Computed values

formula & space group & system & functional & E_surf [J m⁻²] \\
\hline
HoTe3 & Cmcm & (010) surface & r2SCAN+D4 & 0.16 \\